Task: estimate the HSE result for Ba3CaAg4Se2Te2F4 [I4mm] (+2.4% biaxial strain in the (001) plane).
Answer: a 6.352 Å, c lattice constant 18.52 Å, theoretical density 6.101 g/cm3, average nearest-neighbor distance 2.640 Å, shortest bond length from Ag to its first coordination sphere 2.778 Å and relative change in the (001) interplanar spacing -3.272 %

Q: What does HSE give for R-diniobium pentoxide (-1.2% uniaxial strain along [001])?
A: The calculated lowest direct band-gap energy E<sub>dir</sub> is 4.449 eV, the direction-averaged hole mass m<sub>h</sub> (harmonic mean) is 1.871 m0, the elastic strain energy is 1.540 meV/atom and the uniaxial tensile stress (negative in compression) is -2.729 GPa.
In the lab, unstrained Nb2O5 (orthorhombic, Pbam) shows a band gap of 3.5 eV.

Q: What does r²SCAN give for RhCo3Ni2Cu6 [I4/mmm]?
A: The min. optical phonon freq. at Γ (imag. as negative) is 81.67 cm^-1.

Q: What does LDA give for Cu3Au-type ZrIr<sub>3</sub>?
A: The density of electronic states g(E) within roughly 0.2 eV on either side of the Fermi level is 0.703 states/eV per atom and the mean Fermi velocity ⟨v<sub>F</sub>⟩ is 5.176 10⁵ m/s.

Task: estimate the r²SCAN result for Ta<sub>2</sub>Nb<sub>2</sub>TiN<sub>5</sub> [P-6m2].
Answer: E<sub>form</sub> -1.42 eV/atom

Q: What does GGA-PBEsol give for CoNi<sub>3</sub> [I4/mmm]?
A: The orbital part of the moment on the most strongly magnetic element is 0.078 Bohr magnetons.

Task: estimate the r²SCAN result for CdLaAu<sub>2</sub>Zn<sub>2</sub> [P-3m1].
Answer: density of electronic states g(E) within roughly 0.2 eV on either side of the Fermi level 0.503 states/eV per atom, polycrystalline shear modulus in the Voigt-Reuss-Hill approximation 25.71 GPa, Young's modulus (Voigt–Reuss–Hill average) 70.27 GPa, Poisson's ratio (Voigt–Reuss–Hill average) 0.366, polycrystalline longitudinal sound velocity 3.431 km s⁻¹ and v<sub>t</sub> (polycrystal) 1.575 km s⁻¹

Task: estimate the LDA result for Pt<sub>2</sub>Cu<sub>3</sub>Au<sub>3</sub> [P2/m] (P2/m order with 53% unlike pairs).
Answer: density of electronic states g(E) within roughly 0.2 eV on either side of the Fermi level 0.395 states/eV per atom